| Compound | Symmetry | System | Functional | Strain perpendicular to the (0001) plane [%] |
|---|---|---|---|---|
| NbS2 | R-3m | -1.5% biaxial strain in the (0001) plane | r2SCAN+D3(BJ) | 0.604 |
| Hg₃Zn₅S₅Se₃ | P3m1 | -1.2% biaxial strain in the (0001) plane | r²SCAN | 0.840 |
| Si₂GeSn | R3m | +2.4% biaxial strain in the (0001) plane | r²SCAN | -0.908 |
| InGa₃Te₃S | P3m1 | +1% biaxial strain in the (0001) plane | r2SCAN+D3(BJ) | -0.609 |